Calculated properties

* hexagonal Zr$_{4}$C$_{3}$P (P6$_{3}$/mmc, #194): r2SCAN lattice constant a 3.403 Å, c-axis lattice parameter 23.00 Å